DFT results

Task: estimate the DD-r2SCAN result for Ga incorporated on the Sn sublattice in rutile SnO2 (space group P42/mnm) (μ_tot(q = 0) = 1 μB, μ_tot(q = -1) = 0 μB) (remark: such values missed their lab check).
Answer: lattice relaxation energy in charge state 0, starting from the relaxed structure of charge state -1 1.09 eV, SHR in charge state 0, from the geometry of charge state -1 33, effective mode energy in charge state 0, one-dimensional 0/-1 configuration coordinate 28 meV, lattice relaxation energy in charge state -1, starting from the relaxed structure of charge state 0 1.38 eV, SHR in charge state -1, from the geometry of charge state 0 39 and effective mode energy in charge state -1, one-dimensional 0/-1 configuration coordinate 31 meV

Task: estimate the DD-r2SCAN result for a H–S defect pair (H_i–S_N) in Ga1 N1 (total magnetic moment 1 μB for q = +1 and 0 μB for q = 0, metastable configuration at q = +1) (remark: one charge is never the lowest (negative U); the pair isn't bound at some charges; such values missed their lab check).
Answer: lattice relaxation energy in charge state +1, starting from the relaxed structure of charge state 0 0.82 eV, SHR in charge state +1, from the geometry of charge state 0 19, effective mode energy in charge state +1, one-dimensional +1/0 configuration coordinate 39 meV, lattice relaxation energy in charge state 0, starting from the relaxed structure of charge state +1 1.14 eV, SHR in charge state 0, from the geometry of charge state +1 21 and effective mode energy in charge state 0, one-dimensional +1/0 configuration coordinate 51 meV

Task: estimate the HSE06 result for Ti incorporated on the Zn sublattice in Se1 Zn1 (μ_tot(q = +2) = 0 μB, μ_tot(q = +1) = 1 μB) (remark: such values missed their lab check).
Answer: lattice relaxation energy in charge state +2, starting from the relaxed structure of charge state +1 0.39 eV, SHR in charge state +2, from the geometry of charge state +1 16, effective mode energy in charge state +2, one-dimensional +2/+1 configuration coordinate 22 meV, lattice relaxation energy in charge state +1, starting from the relaxed structure of charge state +2 0.41 eV, SHR in charge state +1, from the geometry of charge state +2 17 and effective mode energy in charge state +1, one-dimensional +2/+1 configuration coordinate 23 meV

Task: estimate the HSE06 result for Re incorporated on the Ti sublattice in rutile TiO2 (space group P42/mnm) (total magnetic moment 2 μB for q = +1 and 3 μB for q = 0, metastable configuration at q = +1) (remark: depends on the cell's size; such values missed their lab check).
Answer: lattice relaxation energy in charge state +1, starting from the relaxed structure of charge state 0 0.85 eV, SHR in charge state +1, from the geometry of charge state 0 21, effective mode energy in charge state +1, one-dimensional +1/0 configuration coordinate 32 meV, lattice relaxation energy in charge state 0, starting from the relaxed structure of charge state +1 0.81 eV, SHR in charge state 0, from the geometry of charge state +1 21 and effective mode energy in charge state 0, one-dimensional +1/0 configuration coordinate 30 meV

Q: What does r2SCAN give for C on O's site next to interstitial H in β-Ga2O3 (space group C2/m) (on the O site with 3 Ga neighbours at a mean 1.91 Å, net spin 0 μB at charge +1 and 1 μB at charge 0, in a metastable form at charge +1) (remark: a lower electronic state was found; one charge is never the lowest (negative U); from an extrapolated curve; such values missed their lab check)?
A: The lattice relaxation energy in charge state 0, starting from the relaxed structure of charge state +1 is 3.53 eV.

Task: estimate the r2SCAN result for a Zn–N defect pair (Zn_Ga–N_O) in Ga1 In1 O4 Zn1 (space group P2/m) (cation-ordered model, O sublattice site surrounded by 2 Ga + 2 Zn at 1.99 Å on average, spin moment 2 μB at charge +2 and 1 μB at charge +1, higher-energy local minimum at charge +2) (remark: one charge is never the lowest (negative U); from an extrapolated curve; such values missed their lab check).
Answer: lattice relaxation energy in charge state +2, starting from the relaxed structure of charge state +1 0.83 eV and SHR in charge state +2, from the geometry of charge state +1 32

Q: What does HISS give for Sb incorporated on the La sublattice in hexagonal La2O3 (space group P-3m1) (μ_tot(q = 0) = 0 μB, μ_tot(q = -1) = 1 μB) (remark: one charge is never the lowest (negative U); from an extrapolated curve; such values missed their lab check)?
A: The lattice relaxation energy in charge state -1, starting from the relaxed structure of charge state 0 is 2.04 eV and the SHR in charge state -1, from the geometry of charge state 0 is 96.

Q: What does r2SCAN give for a H–Ta defect pair (H_i–Ta_Hf) in Hf1 O4 Zr1 (space group Pc) (μ_tot(q = +2) = 0 μB, μ_tot(q = +1) = 1 μB) (remark: one charge is never the lowest (negative U); the pair isn't bound at some charges; from an extrapolated curve; such values missed their lab check)?
A: The lattice relaxation energy in charge state +1, starting from the relaxed structure of charge state +2 is 0.69 eV and the SHR in charge state +1, from the geometry of charge state +2 is 13.

Task: estimate the r2SCAN result for In on Zn's site next to interstitial H in wurtzite ZnO (space group P63mc) (net spin 1 μB at charge +1 and 0 μB at charge 0, in a metastable form at charge 0) (remark: one charge is never the lowest (negative U); the pair isn't bound at some charges; one charge would lose its carrier to a band; from an extrapolated curve; such values missed their lab check).
Answer: lattice relaxation energy in charge state 0, starting from the relaxed structure of charge state +1 0.49 eV and SHR in charge state 0, from the geometry of charge state +1 18

Task: estimate the HSE06 result for an interstitial Mo atom in As1 In1 (remark: a lower state may be missing; a charge may not be stable; unreliable, as a larger cell changes the relaxation energy greatly; this method missed its lab check on levels).
Answer: reorganisation energy λ for hole capture by a centre of charge +1 0.22 eV and mean energy of the phonons coupled to hole capture by a centre of charge +1 21 meV

Task: estimate the HSE06 result for Ta incorporated on the Ga sublattice in As1 Ga1 (μ_tot(q = +2) = 0 μB, μ_tot(q = +1) = 1 μB) (remark: such values missed their lab check).
Answer: lattice relaxation energy in charge state +2, starting from the relaxed structure of charge state +1 0.12 eV, SHR in charge state +2, from the geometry of charge state +1 5.2, effective mode energy in charge state +2, one-dimensional +2/+1 configuration coordinate 21 meV, lattice relaxation energy in charge state +1, starting from the relaxed structure of charge state +2 0.12 eV, SHR in charge state +1, from the geometry of charge state +2 5.2 and effective mode energy in charge state +1, one-dimensional +2/+1 configuration coordinate 22 meV

Q: What does HISS give for Y incorporated on the Ca sublattice in fluorite CaF2 (μ_tot(q = +1) = 0 μB, μ_tot(q = 0) = 1 μB) (remark: one charge is never the lowest (negative U); from an extrapolated curve; such values missed their lab check)?
A: The lattice relaxation energy in charge state 0, starting from the relaxed structure of charge state +1 is 1.67 eV and the SHR in charge state 0, from the geometry of charge state +1 is 39.